## trigonal Cr3SeI6Br [P3m1, no. 156]
r²SCAN+U+rVV10 results
formation energy: -0.61 eV per atom

## triclinic CsNbO3 (cesium niobate) [P-1, no. 2]
r2SCAN meta-GGA results
formation energy: -2.73 eV per atom